First-principles data

Crystal  Space group  Functional  Remark  Result
HgC12N6H8Br2  P-1  r²SCAN with spin–orbit coupling  The undoped crystal's own electrons and holes change the coefficient by 10 μV/K or more up to 10¹⁸ per cm³ at 900 K, and the second set's often at heavier doping and lower temperature too. Those values hang on the gap, and on giving electrons and holes the same relaxation time. r2SCAN usually makes a gap too narrow. HSE06 gives these bands a gap of 2.51 eV  undoped carriers of each sign (900 K) 1.7e+17 per cm³
ZnAg2GeTe4  No. 82  r²SCAN with spin–orbit coupling  The undoped crystal's own electrons and holes change the coefficient by 10 μV/K or more up to 10¹⁹ per cm³ at 600 K and up to 10¹⁹ at 900 K, and the second set's often at heavier doping and lower temperature too. Those values, of which some even have their sign reversed, hang on the gap, and on giving electrons and holes the same relaxation time. r2SCAN usually makes a gap too narrow. HSE06 gives these bands a gap of 0.72 eV  undoped carriers of each sign (300 K) 1.2e+16 per cm³; undoped carriers of each sign (600 K) 1e+18 per cm³; undoped carriers of each sign (900 K) 7.3e+18 per cm³
Sn2Zn2Sb3P  No. 5  r²SCAN with spin–orbit coupling  The undoped crystal's own electrons and holes change the coefficient by 10 μV/K or more up to 10¹⁹ per cm³ at 600 K and up to 10¹⁹ at 900 K, and the second set's often at heavier doping and lower temperature too. Those values, of which some even have their sign reversed, hang on the gap, and on giving electrons and holes the same relaxation time. r2SCAN usually makes a gap too narrow. HSE06 gives these bands a gap of 0.55 eV  undoped carriers of each sign (300 K) 4.1e+16 per cm³; undoped carriers of each sign (600 K) 1.4e+18 per cm³; undoped carriers of each sign (900 K) 7e+18 per cm³
NbFeP  Pnma  r²SCAN with spin–orbit coupling  The undoped crystal's own electrons and holes change the coefficient by 10 μV/K or more up to 10²¹ per cm³ at 300 K, up to 10²¹ at 600 K and up to 10²¹ at 900 K, and the second set's often at heavier doping and lower temperature too. Those values, of which some even have their sign reversed, hang on the overlap, and on giving electrons and holes the same relaxation time. r2SCAN can close a real gap  undoped carriers of each sign (300 K) 1.1e+21 per cm³; undoped carriers of each sign (600 K) 1.3e+21 per cm³; undoped carriers of each sign (900 K) 1.6e+21 per cm³
half-Heusler ZnLiSb  -  HSE06 with spin–orbit coupling  -  undoped carriers of each sign (600 K) 4.3e+14 per cm³; undoped carriers of each sign (900 K) 4.1e+16 per cm³
AgCuGeSe3  Cc  r²SCAN with spin–orbit coupling  The undoped crystal's own electrons and holes change the coefficient by 10 μV/K or more up to 10¹⁹ per cm³ at 300 K, up to 10²⁰ at 600 K and up to 10²⁰ at 900 K, and the second set's often at heavier doping and lower temperature too. Those values, of which some even have their sign reversed, hang on the gap, and on giving electrons and holes the same relaxation time. r2SCAN usually makes a gap too narrow. HSE06 gives these bands a gap of 0.41 eV  undoped carriers of each sign (300 K) 1.6e+18 per cm³; undoped carriers of each sign (600 K) 1e+19 per cm³; undoped carriers of each sign (900 K) 3.5e+19 per cm³
As2Se3  No. 166  HSE06 with spin–orbit coupling  -  undoped carriers of each sign (600 K) 3.2e+16 per cm³; undoped carriers of each sign (900 K) 8.8e+17 per cm³
Ba5P4  No. 64  r²SCAN with spin–orbit coupling  The undoped crystal's own electrons and holes change the coefficient by 10 μV/K or more up to 10¹⁸ per cm³ at 900 K, and the second set's often at heavier doping and lower temperature too. Those values hang on the gap, and on giving electrons and holes the same relaxation time. r2SCAN usually makes a gap too narrow. HSE06 gives these bands a gap of 1.52 eV  undoped carriers of each sign (600 K) 6.3e+15 per cm³; undoped carriers of each sign (900 K) 4.9e+17 per cm³
InSiTe3  No. 162  HSE06 with spin–orbit coupling  -  undoped carriers of each sign (600 K) 1.7e+16 per cm³; undoped carriers of each sign (900 K) 5.9e+17 per cm³
SnZn2SiAs4  No. 121  r²SCAN with spin–orbit coupling  The undoped crystal's own electrons and holes change the coefficient by 10 μV/K or more up to 10¹⁹ per cm³ at 600 K and up to 10¹⁹ at 900 K, and the second set's often at heavier doping and lower temperature too. Those values, of which some even have their sign reversed, hang on the gap, and on giving electrons and holes the same relaxation time. r2SCAN usually makes a gap too narrow. HSE06 gives these bands a gap of 0.69 eV  undoped carriers of each sign (300 K) 1.3e+16 per cm³; undoped carriers of each sign (600 K) 9.3e+17 per cm³; undoped carriers of each sign (900 K) 5.6e+18 per cm³
antiperovskite Sr3GeO  No. 62  r²SCAN with spin–orbit coupling  The undoped crystal's own electrons and holes change the coefficient by 10 μV/K or more up to 10¹⁸ per cm³ at 600 K and up to 10¹⁹ at 900 K, and the second set's often at heavier doping and lower temperature too. Those values hang on the gap, and on giving electrons and holes the same relaxation time. r2SCAN usually makes a gap too narrow. HSE06 gives these bands a gap of 0.70 eV  undoped carriers of each sign (300 K) 1.7e+14 per cm³; undoped carriers of each sign (600 K) 1.2e+17 per cm³; undoped carriers of each sign (900 K) 1.7e+18 per cm³
chalcopyrite CdGeAs2  -  r²SCAN with spin–orbit coupling  The undoped crystal's own electrons and holes change the coefficient by 10 μV/K or more up to 10¹⁹ per cm³ at 600 K and up to 10¹⁹ at 900 K, and the second set's often at heavier doping and lower temperature too. Those values, of which some even have their sign reversed, hang on the gap, and on giving electrons and holes the same relaxation time. r2SCAN usually makes a gap too narrow. HSE06 gives these bands a gap of 0.52 eV  undoped carriers of each sign (300 K) 3.7e+16 per cm³; undoped carriers of each sign (600 K) 5.5e+17 per cm³; undoped carriers of each sign (900 K) 2.1e+18 per cm³